First-principles data

## ordered Hf<sub>0.5</sub>Zr<sub>0.5</sub>O<sub>2</sub> [Pc, #7], (H<sub>i</sub>–Sc<sub>Hf</sub>) defect complex, polar orthorhombic phase, Hf and Zr in alternate (001) planes, charge -1, spin 1/2, about C1 symmetry, nucleus: Zr with 7 O at 2.06 to 2.30 Å, with the most spin
DD-PBE0 on HSE06 geometries results
remark: hardly checked against measurements for such a metal; this charge is never the stable one; much of the isotropic part may be the PAW potential's error; the isotropic part is numerically unsure by about 3 MHz; the orbital term is left out, and may be large; the isotropic part lacks core polarization
isotropic component of the ⁹¹Zr hyperfine tensor: 44.4 MHz

## AlN, (Vac<sub>Al</sub>–Zr<sub>Al</sub>) defect complex, charge -1, spin 1/2, about C1 symmetry, nucleus: Zr with 5 N at 1.93 to 2.52 Å, part of the defect, 4.27 Å from the atom with the most spin
r2SCAN on HSE06 geometries results
remark: the isotropic part is numerically unsure by about 3 MHz; the isotropic part lacks core polarization; in a test radical the isotropic part was over 25% off the all-electron value
isotropic component of the ⁹¹Zr hyperfine tensor: 0.00 MHz

## monoclinic ZrO<sub>2</sub> [P2<sub>1</sub>/c, #14], (F<sub>i</sub>–Ti<sub>Zr</sub>) defect complex, charge -2, spin 1/2, about C1 symmetry, nucleus: Zr with 7 O at 2.03 to 2.33 Å, 3.74 Å from the atom with the most spin
DD-PBE0 on HSE06 geometries results
remark: hardly checked against measurements for such a metal; the isotropic part is numerically unsure by about 3 MHz; the isotropic part lacks core polarization
isotropic component of the ⁹¹Zr hyperfine tensor: -4.89 MHz

## zircon (ZrSiO<sub>4</sub>), (Vac<sub>O</sub>–Al<sub>Si</sub>) defect complex, charge +2, spin 1/2, about C1 symmetry, nucleus: Zr with 8 O at 2.13 to 2.32 Å, 4.73 Å from the atom with the most spin
r2SCAN on HSE06 geometries results
remark: the isotropic part is numerically unsure by about 3 MHz; the isotropic part lacks core polarization; in a test radical the isotropic part was over 25% off the all-electron value
isotropic component of the ⁹¹Zr hyperfine tensor: -0.72 MHz